We ran PET-OMAD-S (machine-learned potential) on InGeTe2 (space group R-3m, No. 166) (-1.5% isotropic strain within the (0001) plane) and found that its strain energy is 2.978 meV/atom and its ⟨σ_∥⟩ (tension positive) is -1.159 GPa.

When hexagonal tungsten mononitride (space group P-6m2, No. 187) (biaxially strained by +2% in the (10-10) plane, cell otherwise fixed) is calculated with SevenNet-0 (machine-learned potential), the strain energy is 22.04 meV/atom and the ⟨σ_∥⟩ (tension positive) is 16.24 GPa.

When Mo2STe3 (space group P-3m1, No. 164) (-1% isotropic strain within the (0001) plane) is calculated with DFT (LDA), the strain energy is 2.805 meV/atom and the ⟨σ_∥⟩ (tension positive) is -2.018 GPa.

We ran PET-OMat-S (machine-learned potential) on YAgSn2S4 (space group P2/m, No. 10) (uniaxially strained by +2% along [001], zero transverse strain) and found that its strain energy is 3.135 meV/atom and its uniaxial stress (+ tensile, − compressive) is 2.132 GPa.